First-principles data

Formula & Space group & Case & Functional & Remark & Result \\
\hline
the Σ5 (310)[001] symmetric tilt grain boundary in CsCl-type RhAl & - & - & DFT (r2SCAN) & - & r_max of interstitial sites (site centre to nearest nucleus) 2.24 Å \\
amorphous SiO2 surface with an OH density of 4.1 nm⁻² & - & reaction MoOF4 → MoOF3* + F* (opening one of the surface's Si-O bonds), simulation cell cross-section 1.45 nm² & rev-vdW-DF2//r2SCAN+rVV10 & r2SCAN+rVV10 missed its lab check on barriers; one patch of a glass that a learned potential made; the slab has a lower form & reaction barrier from the adsorbed state 0.80 eV; transition-state energy relative to the separated reactants -0.06 eV \\
monoclinic HfO2 & P21/c & Sr on Hf's site, net spin 1 μB at charge +1 and 0 μB at charge 0, in a metastable form at charge 0 & HISS + one-dimensional multiphonon theory with HSE06 coupling & the host also self-traps holes; near or past the s-wave limit, so it only shows fast capture; such values missed their lab check badly, and real capture can be far faster & hole trapping cross-section at room temperature, direct multiphonon mechanism, trap charge 0 before capture 4.7e-14 cm² \\
the gas-phase reaction TaEtCl4 → TaCl4 + Et & - & - & a collision-limit estimate on PBE0-D3(BJ) & not checked against measurements & maximum possible log10 k∞ at 200 °C, k∞ in s⁻¹ -3.1; maximum possible log10 k∞ at 300 °C, k∞ in s⁻¹ 0.9; maximum possible log10 k∞ at 400 °C, k∞ in s⁻¹ 3.7 \\
Al atom dissolved interstitially in amorphous Al2SiO5 & - & q = +1 e, Fermi level in mid-gap, arithmetic mean over the global-minimum sites of the cells & PBEsol on r2SCAN geometries & not checked against measurements; a learned potential made the glass & solution energy referenced to bulk Al -0.46 eV; formation energy with μ_Al set to the energy of an isolated Al atom -4.27 eV \\
B2 RuAl & Pm-3m & molybdenum substituting for ruthenium (MoRu) & DFT (PBEsol) & not checked against measurements & Ω_rel 3.7 Å^3; dE_f/dε for biaxial strain in the (001) plane, tension positive -54 meV/%; dE_f/dε (uniaxial stress ∥ [100], tensile ε > 0) -18 meV/% \\
Si2N2O & Cmc2_1 & vacancy–oxygen complex (VN–ON), charge -1, spin 1/2, about C1 symmetry, nucleus: Si with 1 O at 1.68 Å, 2 N at 1.76 to 1.80 Å and 1 Si at 2.36 Å, 2.36 Å from the atom with the most spin & PBEsol on HSE06 geometries & the isotropic part lacks core polarization & Si-29 contact hyperfine constant -149 MHz; ²⁹Si dipolar hyperfine coupling T (A∥ = a_iso + 2T) -15.7 MHz \\
third TS in the Si-Ge bond-breaking reaction between HF2⁻(aq) and the SiGe model cluster SiH2(GeH3)-GeH3 & - & 3 further explicit waters, etchant at 1 mol/L, associative path; at this point: Si-F forms and H transfer & B3LYP-D4/C-PCM & - & Si–Ge_LG distance (LG: leaving group) 4.186 Å; imaginary-mode frequency νi (magnitude) 140 cm^-1; length of the partially formed Si-F bond 2.389 Å; ∠(forming bond, bond to LG) 100 ° \\
Br-covered Co(0001) (1.2 Br atoms per nm² on the terrace) & - & etch step *Co + *Br → CoBr(g) (the Co is an adatom, and takes Br from the terrace), 0.84 nm^2 surface supercell & RPBE//r2SCAN+rVV10 & not checked against measurements; the product is barely a minimum & reaction energy with the adsorbed products as the final state 0.23 eV \\
gaseous WO2(OiPr)2⁺ & - & doublet, cation of: diisopropoxodioxotungsten & ωB97X-D3(BJ) & - & maximum Hirshfeld spin population (α − β) of one monoatomic oxygen ligand on the central tungsten 0.88; Hirshfeld spin population on each isopropoxo ligand 0.00 \\
two-atom system of uncharged Pd and Ir in free space & - & lowest state identified, atoms colliding head-on, vs. initial relative kinetic energy & scalar-relativistic PBE0 & not checked against measurements & minimum interatomic separation R_min in a collision at 300 eV 0.965 Å; minimum interatomic separation R_min in a collision at 1000 eV 0.736 Å; minimum interatomic separation R_min in a collision at 3000 eV 0.542 Å \\
amorphous In-Ga-Zn oxide (In:Ga:Zn = 1:2:1) & - & O atom (bonded to 1 In, 1 Ga and 1 Zn at 1.78 to 2.08 Å), defect-free, quenched sample 1 & DFT (r2SCAN) & such values missed their lab check; a learned potential made the glass & C_Q(¹⁷O) 4.84 MHz; EFG tensor asymmetry 0.53 \\
bare (100) face of TiN & - & (2,4-dimethylpentadienyl)(ethylcyclopentadienyl)ruthenium adsorbed on a full inhibitor layer of pyridine (bound by pyridine → C5H4N* + ½ H2; 4.5 per nm²), less one molecule per cell,, supercell area 1.78 nm², p_gas = 10 Pa & transition-state theory on optB88-vdW//r2SCAN+rVV10 & not checked against measurements; its electronic state is in doubt; with estimated vibrations & log10 θeq of the intact molecule at 250 °C, neglecting reactions -7.5 \\
F-43m phase of InP with Se-for-P substitution at 6.25% of the P positions (doping level 1.2×10²¹ cm⁻³) & - & periodic doping, neutral charge state, lattice vectors held at pristine r2SCAN+rVV10 values, SOC off & LAK on r2SCAN geometries & the same calculation in HSE06 missed its lab check; the sampled k-points may miss some valleys & EF − EV 2.464 eV; blue shift of the absorption edge 0.964 eV; optical (conductivity) effective mass of electrons 0.323 m_e; intraband plasma frequency 2.29 eV \\
organosilicate glass (SiCOH) with CH2 as a quarter of its bridges (modelled as Si32C16O48H32) & - & reaction Si-O + NH3 → Si-NH2 + H-O of one molecule with one Si-O bond, at the bond with the lowest transition state found & r2SCAN+rVV10 & barely checked against measurements; the glass is a bond-switching model; probably about 0.2 eV too low, to judge by coupled cluster on molecules & activation energy Ea from the lowest-energy pre-reaction state at the bond 1.40 eV \\
wurtzite AlN with Gd on 8.33% of the cation sites & - & (0001) film at 0% biaxial strain, one quasi-random Al44Gd4N48 cell, single domain & DFT-LDA & not checked against measurements & C11 346 GPa; C12 143 GPa; C13 120 GPa; C33 321 GPa; C44 101 GPa \\
Ga in place of one Co atom 3.8 Å below the Si-terminated CoSi2(111) surface & - & - & rev-vdW-DF2 & - & height of the gallium atom over the uppermost atoms of the pristine surface -3.64 Å; distance of Ga from the ideal lattice position 0.14 Å; d_min(Ga–Si) 2.49 Å; partial charge on Ga from Bader analysis -0.41 e; largest host-lattice atomic displacement u_max 0.36 Å \\
amorphous InZnO_x (In/Zn = 1/5) & - & O atom (bonded to 1 In and 3 Zn at 1.93 to 2.14 Å), defect-free, melt-quenched sample 2 & HSE06 on r2SCAN geometries & such values missed their lab check; a learned potential made the glass & C_Q(¹⁷O) 1.73 MHz \\
bare Rh(111) & - & surface Rh atom (bonded to 9 Rh, and to N and Zr of the adsorbate; 0.2 Å above the adsorbate-free surface's top heavy atom; one of 3 alike) beside intact adsorbed Zr(NMe2)4, coverage 1.01 per nm² & r2SCAN ΔSCF on r2SCAN+rVV10 geometries & its lab check passed, but had no case like this & binding energy Eb of the rhodium 3d5/2 level with respect to the Fermi energy after calibration to one experimental line 307.18 eV; binding energy offset of the rhodium 3d5/2 photoemission peak from the substrate's own peak -0.04 eV; Rh 3d5/2 CLS in the initial-state approximation, relative to the substrate peak -0.24 eV; ΔBE_final(Rh 3d5/2) vs. substrate peak 0.20 eV \\
VOCl2 + Cl channel of gas-phase VOCl3 dissociation & - & - & PBE0-D3(BJ)//ωB97X-D3(BJ) & not checked against measurements & dissociation energy at 0 K 3.22 eV \\
SrHfO3 in its perovskite form & - & (001)-oriented film under -2% biaxial strain, space group P21/m, pseudocubic axes with a ≤ b, single domain, 0 K, constant strain & r2SCAN+rVV10 with PBEsol's Born charges and ε∞ & not checked against measurements & ΔD/(ε0 ΔE) normal to the film between E = ±1 MV/cm 32.4; P_ind normal to the film (E = 1 MV/cm) 2.78 μC/cm2; out-of-plane energy storage density at 1 MV/cm 1.38 J/cm³ \\
an isolated pair of neutral H and Hf atoms & - & lowest electronic state found, head-on collision, by centre-of-mass energy & scalar-relativistic LDA & not checked against measurements & minimum interatomic separation R_min in a collision at 300 eV 0.3648 Å; minimum interatomic separation R_min in a collision at 1000 eV 0.2211 Å; minimum interatomic separation R_min in a collision at 3000 eV 0.1273 Å \\
N occupying the oxygen site in amorphous 2:1:1 In-Ga-Zn oxide & - & O site with d(O–Ga) = 1.79 Å, d(O–Zn) = 1.93 Å, d(O–In) = 2.08 Å in the defect-free cell & DD-PBE0 & a learned potential made the glass; not checked against measurements, and a related check on crystals missed; one site in one model & Ec − ε(−1/+1) 0.68 eV; ε(−1/+1) − Ev 2.52 eV \\
CHCH2CCCHCHC(ads) → CHCHCCCHCHC(ads) + H(ads) on the Ir(211) surface & - & - & rev-vdW-DF2 & not checked against measurements & ΔE_rxn (species adsorbed separately) -0.32 eV \\